First-principles data

Task: estimate the r²SCAN result for tetragonal Ru₄Al₃B₂ [P4/mmm].
Answer: formation energy from the elements -0.6 eV atom⁻¹

Q: What does r2SCAN+U give for tetragonal Cs₂NiO₂ [I4/mmm]?
A: The largest atomic magnetic moment is 1.34 μB, the saturation magnetic polarisation Js is 0.00 T and the energy advantage of parallel spin alignment over the best alternative arrangement is -3 meV per magnetic atom.

Q: What does r2SCAN with spin-orbit coupling give for Bi2(TeO3)3 [P21/c]?
A: The r2SCAN spin splitting at the valence band maximum is 0.000 meV, the linear spin-splitting coefficient at the valence band maximum (r2SCAN) is 0.00 eV Å, the Rashba-like share of the spin pattern at the top of the valence band (r2SCAN meta-GGA) is 0.00 %, the conduction-band-edge spin splitting calculated with r²SCAN is 0.000 meV and the r2SCAN k-linear spin-splitting coefficient at the CBM is 0.00 eV Å.

Task: estimate the r²SCAN result for cubic Fe₇Co₂₄Ge [Pm3̄m].
Answer: magnetic moment per atom 1.9 Bohr magnetons per atom

Q: What does r2SCAN+rVV10 give for orthorhombic Cd₂ZnS₃ [Cmc2₁]?
A: The mh* along the lightest direction is 0.99 m_0, the largest principal effective mass of holes is 1.48 m_0, the energy separation between the VBM and the opposite-spin valence band edge is 0.00 eV and the energy separation between the highest and second-highest valence bands at the VBM k-point is 0.01 eV.

Task: estimate the r²SCAN result for orthorhombic YNiGa [Pnma].
Answer: modulus of rigidity (G) 31 GPa and Young modulus 84 GPa

Task: estimate the r²SCAN result for the orthorhombic HoRh₄Si₂(001) surface [Pnma].
Answer: surface energy σ 1.9 J m-2

Task: estimate the r2SCAN+U result for orthorhombic Mn₃(BO₃)₂ [Pnnm] (remark: the magnetic order is undecided).
Answer: magnetic moment per atom 0.0 Bohr magnetons per atom